Simulation summary

Q: What does transition-state theory on r2SCAN+rVV10 give for the reaction MoOF4 → MoF4* + O* at a full inhibitor layer of acetic acid (bound by AcOH → C2H3O2* + ½ H2; 7.4 per nm²), less one molecule per cell, on bare W(110) (1.48 nm² cell, gas at 10 Pa) (remark: not checked against measurements; the inhibitors move aside, over an unknown barrier; with estimated vibrations)?
A: The Arrhenius activation energy of the reaction from the adsorbed state (400 °C) is 0.09 eV, the log10 of the prefactor of the reaction from the adsorbed state in s⁻¹ (400 °C) is 13.2, the log10 of the rate constant of the reaction from the adsorbed state in s⁻¹ (400 °C) is 12.6, the log10 of the reverse rate constant in s⁻¹ (400 °C) is 9.1 and the log10 of the forward rate per site in s⁻¹, ignoring the reverse reaction (400 °C) is 4.2.

Q: What does transition-state theory on HSE06-D3(BJ)//r2SCAN+rVV10 give for the reaction O-H* + Ru(EtCp)2 → O-Ru(EtCp)* + EtCpH (Ru(EtCp)2 = bis(ethylcyclopentadienyl)ruthenium) at a full inhibitor layer of (dimethylamino)trimethylsilane (bound by SiMe3(NMe2) + H* → SiC3H9* + C2H7N; 2.8 per nm²), less one molecule per cell, on amorphous SiO2 with 4.1 OH per nm² (1.45 nm² cell, gas at 10 Pa) (remark: not checked against measurements; one patch of a glass that a learned potential made; the slab has a lower form; with estimated vibrations)?
A: The Arrhenius activation energy of the reaction from the adsorbed state (250 °C) is 2.83 eV, the log10 of the rate constant of the reaction from the adsorbed state in s⁻¹ (250 °C) is -16.2, the log10 of the reverse rate constant in s⁻¹ (250 °C) is 3.5, the Arrhenius activation energy of desorption of the gaseous product (250 °C) is 1.01 eV, the log10 of the rate constant of desorption of the gaseous product in s⁻¹ (250 °C) is 8.0 and the log10 of the reaction probability per collision (250 °C) is -27.4.

Task: estimate the transition-state theory on rev-vdW-DF2//r2SCAN+rVV10 result for the reaction Ru(EtCp)2 → C14H17Ru* + H* (by C-H scission; Ru(EtCp)2 = bis(ethylcyclopentadienyl)ruthenium) at a full inhibitor layer of methoxytrimethylsilane (bound by SiMe3(OMe) → SiC4H11O* + ½ H2; 2.5 per nm²), less one molecule per cell, on clean (0001) surface of ruthenium (1.57 nm² cell, gas at 10 Pa) (remark: not checked against measurements; a higher saddle may lie on the way; with estimated vibrations).
Answer: Arrhenius activation energy of the reaction from the adsorbed state (250 °C) 0.55 eV, log10 of the rate constant of the reaction from the adsorbed state in s⁻¹ (250 °C) 7.6, log10 of the reverse rate constant in s⁻¹ (250 °C) 6.4 and log10 of the reaction probability per collision (250 °C) -4.2

Task: estimate the transition-state theory on r2SCAN+rVV10 result for the reaction [C7H5O2]* + HfCl4 → Cl* + [C7H5O2]HfCl3 at a full inhibitor layer of benzoic acid (bound by PhCOOH + NH2* → C7H5O2* + NH3; 4.3 per nm²) on a-Si₃N₄ with 4.3 NH₂/nm² and 4.3 NH/nm² (1.16 nm² cell, gas at 10 Pa) (remark: not checked against measurements; a higher saddle may lie on the way; its edge-sharing tetrahedra may be unusually reactive; one patch of a glass that a learned potential made; the slab has a lower form; with estimated vibrations).
Answer: Arrhenius activation energy of the reaction from the adsorbed state (250 °C) 2.71 eV, log10 of the prefactor of the reaction from the adsorbed state in s⁻¹ (250 °C) 10.8, log10 of the rate constant of the reaction from the adsorbed state in s⁻¹ (250 °C) -15.3, log10 of the reverse rate constant in s⁻¹ (250 °C) -3.5 and log10 of the reaction probability per collision (250 °C) -29.0

Task: estimate the transition-state theory on r2SCAN+rVV10 result for the reaction O-H* + MoO2Cl2 → O-MoO2Cl* + HCl at a full inhibitor layer of iodoethane (bound by EtI + H* → C2H5* + HI; 4.5 per nm²) on amorphous Al₂O₃ film surface with an areal OH density of 7.2/nm² (1.11 nm² cell, gas at 10 Pa) (remark: not checked against measurements; a higher saddle may lie on the way; an unconfirmed saddle; one patch of a glass that a learned potential made; the slab has a lower form; with estimated vibrations).
Answer: Arrhenius activation energy of the reaction from the adsorbed state (400 °C) 0.47 eV, log10 of the prefactor of the reaction from the adsorbed state in s⁻¹ (400 °C) 13.2, log10 of the rate constant of the reaction from the adsorbed state in s⁻¹ (400 °C) 9.7, log10 of the reverse rate constant in s⁻¹ (400 °C) 12.7 and log10 of the reaction probability per collision (400 °C) -1.0